## Sc3GaN (Pm-3m)
r2SCAN results
E_form: -1.31 eV atom⁻¹

## tetragonal MgLa4Cu (P4/mmm, no. 123)
HSE06 results
remark: doubtful: it includes the strain energy of another functional's geometry
E_form: -0.06 eV atom⁻¹

## orthorhombic GaIn2AlN4 (Cmmm, no. 65)
PBEsol results
E_form: -0.15 eV atom⁻¹

## Ga3AlN2SbP (Cm)
r²SCAN-L results
E_form: -0.18 eV atom⁻¹

## orthorhombic TaMo2Mn (Immm, no. 71)
PBEsol results
E_form: -0.02 eV atom⁻¹

## BaPbNb2N2O4 (I4mm)
r2SCAN results
E_form: -2.10 eV atom⁻¹

## tetragonal CsIF (I4/mmm, no. 139)
r2SCAN results
E_form: -2.02 eV atom⁻¹

## Li3VTe4 (P-43m)
r2SCAN results
E_form: -0.74 eV atom⁻¹

## cubic Zr6AuGa (Pm-3, no. 200)
r2SCAN results
E_form: -0.38 eV atom⁻¹

## tetragonal BAl2P2As (I-4m2, no. 119)
RPA@r²SCAN results
E_form: -0.39 eV atom⁻¹

## rhombohedral CaZn2TeO6 (R3, no. 146)
PBEsol results
E_form: -1.70 eV atom⁻¹

## tetragonal CaMg3Rh4N4 (I4/mmm, no. 139)
r²SCAN+D3(BJ)-ATM results
E_form: -0.45 eV atom⁻¹

## rhombohedral LaYSeP (R3m, no. 160)
HSE06 results
E_form: -2.05 eV atom⁻¹

## monoclinic AgZnAlS3 (Cm, no. 8)
PET-OMAD-S (machine-learned potential) results
E_form: -0.76 eV atom⁻¹

## tetragonal Zr4CuZn (P4/mmm, no. 123)
OFR2 results
E_form: -0.16 eV atom⁻¹

## tetragonal ZrIr2Ga (I4/mmm, no. 139)
vdW-DF results
remark: doubtful: it includes the strain energy of another functional's geometry
E_form: -0.73 eV atom⁻¹